Computed values

Q: What does PBEsol give for Ca2TiNbO6 [P4/mmm]?
A: The density is 4.382 g/cc, the average nearest-neighbour interatomic distance is 2.112 Å, the cell length a is 5.529 Å, the unit-cell parameter c is 3.928 Å and the average distance from Ca to its 12 nearest neighbors is 2.769 Å.

Q: What does LDA give for ZrCo₆Si₅Ge [No. 183]?
A: The density is 7.254 g/cc, the average nearest-neighbour interatomic distance is 2.338 Å, the cell length a is 4.839 Å, the unit-cell parameter c is 7.426 Å, the average distance from Ge to its 6 nearest neighbors is 2.496 Å and the average distance from Si to its 6 nearest neighbors is 2.354 Å.

Q: What does PBEsol give for Mg₆Sb₂PAs [No. 12]?
A: The density is 3.268 g/cc, the average nearest-neighbour interatomic distance is 2.645 Å, the cell length a is 9.407 Å, the lattice parameter b is 8.472 Å, the unit-cell parameter c is 6.316 Å and the interaxial angle β in the conventional cell is 90.83 degrees.

Experimentally, Nb3Al (Pm-3n) has a density of 7.29 g/cm³ and a = 5.187 Å (Cr3Si type, as cast).
Q: What does PBEsol give for A15 triniobium aluminide?
A: The density is 7.459 g/cc, the average nearest-neighbour interatomic distance is 2.648 Å, the cell length a is 5.144 Å and the average distance from Al to its 12 nearest neighbors is 2.876 Å.

Q: What does PBEsol give for Sc₂GaN₃ [No. 36]?
A: The density is 4.491 g/cc, the average nearest-neighbour interatomic distance is 2.003 Å, the cell length a is 10.73 Å, the lattice parameter b is 6.191 Å, the unit-cell parameter c is 4.489 Å and the average distance from Ga to its 4 nearest neighbors is 2.005 Å.

Task: estimate the r2SCAN result for Sc3B2Al3N8 [Pm].
Answer: density 3.374 g/cc, average nearest-neighbour interatomic distance 1.785 Å, cell length a 5.605 Å, lattice parameter b 3.161 Å, unit-cell parameter c 9.707 Å and interaxial angle β in the conventional cell 90.07 degrees

Task: estimate the PBEsol result for Ca4Se3O [Pm-3m].
Answer: density 3.735 g/cc, average nearest-neighbour interatomic distance 2.843 Å, cell length a 5.685 Å, average distance from Se to its 6 nearest neighbors 2.843 Å and average distance from O to its 6 nearest neighbors 2.843 Å

Task: estimate the PBE result for SnSi₂GeO₈ [No. 6].
Answer: density 5.453 g/cc, average nearest-neighbour interatomic distance 1.850 Å, cell length a 4.409 Å, lattice parameter b 2.887 Å, unit-cell parameter c 8.983 Å and interaxial angle β in the conventional cell 90.11 degrees

Q: What does PBE give for Ta₃Hf₂MnSb₂ [No. 6]?
A: The density is 13.20 g/cc, the average nearest-neighbour interatomic distance is 2.709 Å, the cell length a is 5.218 Å, the lattice parameter b is 5.365 Å, the unit-cell parameter c is 5.385 Å and the interaxial angle β in the conventional cell is 90.15 degrees.

In experiments on GaTe (monoclinic, C2/m), the density is 5.44 g/cm³.
Q: What does PBE give for gallium telluride [No. 140]?
A: The density is 5.758 g/cc, the average nearest-neighbour interatomic distance is 2.851 Å, the cell length a is 8.222 Å, the unit-cell parameter c is 6.735 Å and the average distance from Ga to its 4 nearest neighbors is 3.046 Å.

Q: What does PBE give for CaMgF4 [P4/mmm]?
A: The density is 3.182 g/cc, the average nearest-neighbour interatomic distance is 2.250 Å, the average distance from Ca to its 8 nearest neighbors is 2.334 Å and the average distance from Mg to its 8 nearest neighbors is 2.234 Å.

When Nb3Pt (Pm-3n) is measured, the density is 11.5 g/cm³ and a = 5.153 Å.
Q: What does PBE give for A15 Nb₃Pt?
A: The density is 11.30 g/cc, the average nearest-neighbour interatomic distance is 2.668 Å, the cell length a is 5.183 Å and the average distance from Pt to its 12 nearest neighbors is 2.897 Å.

Q: What does PBEsol give for Al₆As₂PSb₃ [No. 157]?
A: The density is 3.839 g/cc, the average nearest-neighbour interatomic distance is 2.482 Å, the cell length a is 7.186 Å, the unit-cell parameter c is 6.849 Å, the average distance from As to its 4 nearest neighbors is 2.516 Å and the average distance from P to its 4 nearest neighbors is 2.425 Å.

Q: What does PBEsol give for Al₃InGa₂As₆ [No. 1]?
A: The density is 4.594 g/cc, the average nearest-neighbour interatomic distance is 2.465 Å, the cell length a is 7.030 Å, the lattice parameter b is 7.030 Å, the unit-cell parameter c is 7.031 Å and the average distance from In to its 4 nearest neighbors is 2.609 Å.

Task: estimate the PBEsol result for Fe3CoPdNi [Amm2].
Answer: density 9.341 g/cc, average nearest-neighbour interatomic distance 2.483 Å and average distance from Co to its 12 nearest neighbors 2.528 Å

Q: What does PBEsol give for Ga₆PN₅ [No. 157]?
A: The density is 5.710 g/cc, the average nearest-neighbour interatomic distance is 1.983 Å, the cell length a is 5.701 Å, the unit-cell parameter c is 5.365 Å, the average distance from N to its 4 nearest neighbors is 1.972 Å and the average distance from P to its 4 nearest neighbors is 2.275 Å.

Task: estimate the PBEsol result for BaSrCaReS₆ [No. 82].
Answer: density 4.591 g/cc, average nearest-neighbour interatomic distance 2.523 Å, cell length a 6.733 Å, unit-cell parameter c 10.27 Å, average distance from Ba to its 8 nearest neighbors 3.277 Å and average distance from Sr to its 8 nearest neighbors 3.163 Å

Experimentally, SiSeS (phase not stated) has a density of 2.63 g/cm³ (orthorhombic, shock-synthesised).
Task: estimate the PBE+D3(BJ) result for SiSeS [No. 46].
Answer: density 3.034 g/cc, average nearest-neighbour interatomic distance 2.198 Å, cell length a 5.672 Å, lattice parameter b 5.574 Å, unit-cell parameter c 9.632 Å and average distance from Se to its 2 nearest neighbors 2.289 Å

Q: What does r2SCAN give for Pt₆Si₂Ge [No. 174]?
A: The density is 16.13 g/cc, the average nearest-neighbour interatomic distance is 2.458 Å, the cell length a is 6.536 Å, the unit-cell parameter c is 3.616 Å, the average distance from Si to its 3 nearest neighbors is 2.463 Å and the average distance from Ge to its 3 nearest neighbors is 2.415 Å.

Q: What does LDA give for Cs2TiBrICl4 [I4mm]?
A: The density is 4.180 g/cc, the average nearest-neighbour interatomic distance is 2.655 Å, the cell length a is 7.393 Å, the unit-cell parameter c is 9.629 Å, the mean nearest-neighbour (NN) separation for iodine is 2.747 Å and the mean nearest-neighbour (NN) separation for chlorine is 2.317 Å.

Q: What does PBEsol give for Zr₄CuAuSe₈ [No. 216]?
A: The density is 6.401 g/cc, the average nearest-neighbour interatomic distance is 2.507 Å, the cell length a is 10.93 Å, the average distance from Cu to its 4 nearest neighbors is 2.375 Å and the average distance from Au to its 4 nearest neighbors is 2.495 Å.

Task: estimate the PBE result for In2GaScAl2N6 [Cm].
Answer: density 5.098 g/cc, average nearest-neighbour interatomic distance 1.976 Å, cell length a 5.830 Å, lattice parameter b 10.07 Å, unit-cell parameter c 5.352 Å and interaxial angle β in the conventional cell 90.07 degrees

In experiments on LaBr3 (P63/m), the density is 5.1 g/cm³ and a = 7.97, c = 4.51 Å (Y(OH)3 type).
Q: What does PBEsol give for hexagonal lanthanum bromide?
A: The density is 5.195 g/cc, the average nearest-neighbour interatomic distance is 3.064 Å, the cell length a is 7.924 Å, the unit-cell parameter c is 4.450 Å and the average distance from Br to its 3 nearest neighbors is 3.087 Å.

Task: estimate the PBE result for Tl₉SbAs₂S₉ [No. 156].
Answer: density 6.393 g/cc, average nearest-neighbour interatomic distance 2.648 Å, cell length a 9.856 Å, unit-cell parameter c 7.409 Å, average distance from As to its 3 nearest neighbors 2.286 Å and average distance from Sb to its 3 nearest neighbors 2.463 Å